Calculated properties

GaAlSbAs [R3m], (11-20) surface, 4.2 Å film; r2SCAN meta-GGA; electron affinity: 3.63 eV
HgCdSSe [R3m], (11-20) face, 6.5 Å slab; DFT (PBE); electron affinity: 4.45 eV
beta-lead(II) fluoride, (111) face, 13.6 Å slab; HSE06@PBE; electron affinity: 2.00 eV
lithium niobate, (10-11)-cut slab, approximately 9 Å thick; optB88-vdW; electron affinity: 3.81 eV
zirconium germanate [I-4m2], (100) face, 5.7 Å slab; HSE06 hybrid DFT; electron affinity: 3.19 eV
GeBi2Te4, sheet; DFT (PBE); electron affinity: 4.24 eV
GaBAs2 [P3m1], (11-20) surface, 7.4 Å film; DFT (PBE); electron affinity: 4.12 eV
rocksalt quicklime [Fm-3m], (001) face, 9.7 Å slab; DFT (PBE); electron affinity: 1.18 eV; vs expt.: CaO (Fm-3m): electron affinity = 0.8 eV (approximate)
Mg2AsI [R3m], (11-20) surface, 6.6 Å film; HSE06 hybrid DFT (remark: doubtful: the cell's symmetry or starting geometry may have kept it from a lower structure); electron affinity: 3.34 eV
Sb2SeTe2 [R3m], ultrathin sheet, 2L; PBEsol+D3(BJ) (remark: doubtful); electron affinity: 4.21 eV
InGa3P4 [Cm], (010) surface, 7.8 Å film; DFT (PBEsol); electron affinity: 4.16 eV
In5N2P3 [Imm2], (100) surface, 7.8 Å film; DFT (PBEsol); electron affinity: 4.38 eV